Calculated properties

Q: What does PBE give for ordered Ba$_{0.5}$Sr$_{0.5}$RuO$_3$ (Pmma, orthorhombic) (Pmma-type order, 33% pairs of dissimilar atoms) (remark: doubtful: it includes the strain energy of another functional's geometry)?
A: The ΔE$_f$ is -1.75 eV per atom.

Task: estimate the PBE result for chalcopyrite MgSiP2 (I-42d) (+3% biaxial strain in the (001) plane).
Answer: lowest zone-center optical phonon frequency (negative if imaginary) 127.8 1/cm